Simulation summary

| Crystal | Space group | System | Theory | Remark | Solute–vacancy binding energy (positive = attractive) [eV] |
|---|---|---|---|---|---|
| NiAl | Pm-3m | Ti migration by the vacancy mechanism, on Ni's site, paired with a vacancy of Ni | RPBE on r2SCAN geometries | not checked against measurements | 0.16 |